| formula | space group | case | method | remark | surface energy [J/m²] |
|---|---|---|---|---|---|
| Li2MgTl | #225 | (110)-oriented surface, d_slab = 7.1 Å | PW91 | doubtful: it includes the strain energy of another functional's geometry | 0.6 |
| γ′-NbCo3 | - | (111)-oriented surface, d_slab = 6.2 Å | PBE | doubtful: it includes the strain energy of another functional's geometry | 2.6 |
| ZrTiO4 (zirconium titanate) | #11 | (010)-oriented surface, d_slab = 7.7 Å | PBE+U | doubtful: it includes the strain energy of another functional's geometry | 0.5 |
| Ni2AsBi | #187 | (11-20)-oriented surface, d_slab = 3.8 Å | PBE+rVV10L | doubtful: it includes the strain energy of another functional's geometry | 0.7 |